Calculated properties

According to ωB97X-D3(BJ), an intermediate of the gas-phase ligand exchange Sc(acac)3 + BH3 → ScH(acac)2 + BH2OC(CH3)(CHC(CH3)(O)) (singlet, with both the old and the new bonds; acac: acetylacetonate) has a r_Sc–O (bond cleaved in the reaction) of 2.15 Å, a Mayer bond index of the Sc-O bond that the reaction cleaves of 0.62, a r_B–H (bond cleaved in the reaction) of 1.23 Å, a Mayer bond index of the B-H bond that the reaction cleaves of 0.78, a Sc-H bond distance (bond that forms during the reaction) of 2.22 Å and a Sc-H MBO (bond formed on reaction) of 0.22.